First-principles data

LAK on r2SCAN geometries run on amorphous In-Ga-Zn-O (In:Ga:Zn = 1:3:6), Zn atom (bonded to 4 O; 2.37 Å from the defect) at interstitial H (charge +1; as a hydroxyl; nearest metals Zn at 2.4 Å, Zn at 2.4 Å, Zn at 2.5 Å, Ga at 2.6 Å and Zn at 2.6 Å) (remark: such values missed their lab check; a learned potential made the glass) finished: quadrupole coupling C_Q of ⁶⁷Zn = 26.7 MHz
DFT (r2SCAN) run on Zr [P63/mmc], shear plane (0001), shear direction [2-1-10], remaining stresses zero finished: true shear stress (at 1.4% shear strain) = 0.47 GPa, true shear stress (at 3.5% shear strain) = 1.15 GPa, true shear stress (at 7% shear strain) = 2.16 GPa, true shear stress (at 10.5% shear strain) = 2.93 GPa, true shear stress (at 14% shear strain) = 3.50 GPa, true shear stress (at 15.8% shear strain) = 3.66 GPa
RPBE//rev-vdW-DF2 run on cleavage of iodine from surface-bound MoOI4, with MoOI3 and I both staying adsorbed, on Mo5Si3(110) terminated by silicon finished: activation barrier from the adsorbed reactant = 0.06 eV, energy of the transition state relative to the gas-phase reactant = -2.30 eV
HSE06 ΔSCF on r2SCAN+rVV10 geometries run on SiO2(101) (α-cristobalite, 4.9 OCH3 nm⁻²), Cl atom (bonded to C of the surface) of reacted AlCl3 (split into AlCl2 (on O) and CH3Cl (with CH3 from the slab, with no bond to the surface)), at a coverage of 0.61/nm² (remark: its lab check passed, but had no case like this; other products may be lower) finished: core-level Cl 2p3/2 binding energy (from the vacuum level of the adsorbate-free surface, calibrated to one measured line) = 204.32 eV
binary-encounter-Bethe (BEB) theory on G0W0 levels//ωB97X-D3(BJ) run on gaseous GeS, name: germanium monosulfide (remark: not checked against measurements) finished: electron energy at the peak of the ionization cross section = 54 eV
r2SCAN+rVV10 run on fluorinated monoclinic HfO2(-111) surface (18.3 F/nm²), surface F atom (bonded to Hf; 0.5 Å below the adsorbate-free surface's top heavy atom) beside intact adsorbed dicobalt hexacarbonyl tert-butylacetylene, at a coverage of 0.76/nm² (remark: the surface is metastable, as it has a lower form; a bond of the surface opens) finished: bond length F-Hf = 1.91 Å
PBEsol on r2SCAN+rVV10 geometries run on short-circuited Mo(110)/Pca2_1-Hf0.5Zr0.5O2(001)/Mo(110) heterostructure, 8 cation planes thick, ordered alloy, bcc Mo strained to fit the film, abrupt single-domain model, polarization relative to cubic fluorite, Ta replacing the metal in the top electrode's first plane (remark: not checked against measurements; such voltages were far off in lab checks, mostly with the wrong sign) finished: built-in voltage (top electron barrier minus bottom, at zero displacement field) = -0.24 V
HSE06 on r2SCAN geometries run on amorphous gallium zinc oxide with an atomic Ga:Zn ratio of 5:1, O atom (bonded to 3 Ga at 1.84 to 1.99 Å), quenched structure 4, no defects (remark: such values missed their lab check; a learned potential made the glass) finished: quadrupole coupling C_Q of ¹⁷O = 5.55 MHz